Calculated properties

wurtzite GaN with Y on 8.33% of the cation sites ((0001) film at +1% biaxial strain, one quasi-random Ga44Y4N48 cell, uniform polarization reversal through the layered hexagonal structure) was studied in GGA-PBEsol (remark: not checked against measurements), where its switching barrier equals 436.3 meV per formula unit and its energy of the reversed state relative to the start, with the dopants left in place equals 0.3 meV per formula unit.